non-crystalline Ga-Zn oxide of metal composition Ga:Zn = 1:5, Zn atom (bonded to 5 O at 1.91 to 2.27 Å), defect-free, quenched sample 5; r2SCAN with semicore states (remark: such values missed their lab check; a learned potential made the glass); quadrupole coupling C_Q of ⁶⁷Zn -28.4 MHz
uncovered rutile TiO2(110), reaction N2H4 → NHNH2* + H* (dissociative adsorption), 1.15 nm² cell; RPBE//r2SCAN+rVV10 (remark: r2SCAN+rVV10 missed its lab check on barriers; sensitive to the slab's thickness); activation barrier (from the adsorbed state) 0.72 eV; transition-state energy (relative to the separated reactants) -0.05 eV; reverse barrier 0.13 eV
niobium trialuminide (space group #139), oxygen in an interstitial position neighboring a vacancy on the niobium sublattice, D022 structure; r2SCAN + defect scattering theory (remark: not checked against measurements; only the initial slope, as a whole at.% may add far less); residual resistivity in the dilute limit (averaged over directions) 98.8 μΩ cm per at.%; residual resistivity in the dilute limit (along a) 114 μΩ cm per at.%; residual resistivity in the dilute limit (along c) 68.6 μΩ cm per at.%
gallium(III) nitride, calcium-for-gallium substitution neighboring a manganese-for-gallium substitution, charge +1, spin 1, about Cs symmetry, nucleus: Ga with 4 N at 1.91 to 2.02 Å, 3.25 Å from the atom with the most spin, mean of 2 alike; DD-PBE0 on HSE06 geometries (remark: the isotropic part lacks core polarization); isotropic ⁶⁹Ga hyperfine coupling a 22.3 MHz; axial ⁶⁹Ga hyperfine coupling b (A∥ = a + 2b) 2.31 MHz
P42/nmc-phase HfO2 whose cation sites are 3.12% La and whose anion sites are 1.56% H, stress-free, one quasi-random Hf31LaO63H cell; r2SCAN+rVV10 (remark: the tetragonal cell is distorted, and is tetragonal only on average); effective coordination number of H 2.6; mean bond length of H 2.101 Å
amorphous Na2Si2O5 network, reaction Si-O + HF → Si-F + H-O of one molecule with one Si-O bond, at one 1.58 Å bond picked for a low product, with the attacked Si bonded to 4 O, and the leaving O to 1 Si and 3 Na at angles of 98°, 104° and 114° to the bond; r2SCAN+rVV10 (remark: a learned potential made the glass; the molecule splits at another bond first; the attacked bond doesn't fully break); computed gap of the cell at Γ (in the product) 4.12 eV
the gas-phase protolysis BCl3 + CH3C(O)OH → BCl2OC(CH3)(O) + HCl; transition-state theory with Eckart tunneling on PW6B95-D3(BJ)//ωB97X-D3(BJ) (remark: the same calculation in ωB97M-V missed its lab check on rates; overstated, as the saddle lies below the reactants); log10 of the rate constant in cm³ molecule⁻¹ s⁻¹ (100 °C, high-pressure limit) -13.1; log10 of the rate constant in cm³ molecule⁻¹ s⁻¹ (200 °C, high-pressure limit) -13.4; log10 of the rate constant in cm³ molecule⁻¹ s⁻¹ (300 °C, high-pressure limit) -13.6; log10 of the rate constant in cm³ molecule⁻¹ s⁻¹ (400 °C, high-pressure limit) -13.7
unpassivated TiN(100) surface, reaction InMe3 → InMe2* + Me* (dissociative adsorption), 1.16 nm² cell; r2SCAN+rVV10 (remark: not checked against measurements); adsorption energy before reaction (negative if bound) -1.48 eV; reaction energy (from the separated reactants to the product) -0.95 eV; reaction energy (from the separated reactants to the product, at the best site found) -1.18 eV